DFT results

InGaZnO<sub>4</sub> quenched into the amorphous state at 270 K ps⁻¹, O atom (bonded to 3 In at 2.12 to 2.18 Å), defect-free, melt-quenched sample 1 | r2SCAN with semicore states (remark: such values missed their lab check; a learned potential made the glass) | nuclear quadrupole coupling constant C_Q of ¹⁷O 4.04 MHz